Simulation summary

We ran r²SCAN+rVV10 on Bi2Al5Se8Br5 [P3m1] and found that its density is 4.68 g cm⁻³, its energy relative to the most stable decomposition products is 30 meV/atom and its cohesive energy Ec is 3.56 eV/atom.
When K₅YO₄ [I-42m, no. 121] is calculated with r2SCAN meta-GGA, the density is 2.70 g cm⁻³, the energy relative to the most stable decomposition products is 222 meV/atom and the cohesive energy Ec is 3.66 eV/atom.
In experiments on SnS (Pnma), the cohesive energy is 682 kJ/mol, or 3.53 eV per atom (heats of formation). In experiments on SnS (orthorhombic, Pnma), the density is 5.22 g/cm³ (298 K). When rock-salt SnS [Fm-3m] is calculated with r²SCAN+rVV10, the density is 5.19 g cm⁻³, the cohesive energy Ec is 3.70 eV/atom and the density of states at the Fermi energy is 0.01 per eV per atom.
When Sn₂IF₃ [Cmcm, no. 63] is calculated with r2SCAN meta-GGA, the density is 5.06 g cm⁻³, the energy relative to the most stable decomposition products is -6 meV/atom and the cohesive energy Ec is 3.68 eV/atom.
When NaLa₂TaO₆ [R3, no. 146] is calculated with r²SCAN+rVV10, the density is 6.99 g cm⁻³, the energy relative to the most stable decomposition products is 37 meV/atom and the cohesive energy Ec is 6.87 eV/atom.
We ran r2SCAN meta-GGA on LuSeI [Pmmn, no. 59] and found that its density is 5.91 g cm⁻³, its energy relative to the most stable decomposition products is -12 meV/atom and its cohesive energy Ec is 4.57 eV/atom.
We ran DFT (PBE) on tetragonal Ba₂CuTeO₆ and found that its density is 6.56 g cm⁻³, its energy relative to the most stable decomposition products is 28 meV/atom and its cohesive energy Ec is 4.58 eV/atom.
We ran r2SCAN meta-GGA on Li₃AgC₄ [C2/m, no. 12] and found that its density is 2.61 g cm⁻³, its energy relative to the most stable decomposition products is 277 meV/atom and its cohesive energy Ec is 4.57 eV/atom.
We ran r2SCAN meta-GGA on K₂La₂MnO₅ [R3m, no. 160] and found that its density is 4.67 g cm⁻³, its energy relative to the most stable decomposition products is 40 meV/atom and its cohesive energy Ec is 5.34 eV/atom.
When Mg13Pb6 [P-3m1] is calculated with r2SCAN meta-GGA, the density is 5.20 g cm⁻³, the cohesive energy Ec is 2.17 eV/atom and the density of states at the Fermi energy is 0.16 per eV per atom.
Experiment gives RbF (Fm-3m) a cohesive energy of 3.68 eV per atom. Experiment gives RbF (NaCl structure, Fm-3m) a density of 3.844 g/cm³ (298 K, X-ray density, X-ray diffraction). We ran r²SCAN+rVV10 on RbF [Amm2, no. 38] and found that its density is 4.31 g cm⁻³, its energy relative to the most stable decomposition products is 38 meV/atom and its cohesive energy Ec is 3.74 eV/atom.
When CoAlSb₂Se₆ [Pmc2₁, no. 26] is calculated with r²SCAN+rVV10, the density is 5.85 g cm⁻³, the energy relative to the most stable decomposition products is 26 meV/atom and the cohesive energy Ec is 3.51 eV/atom.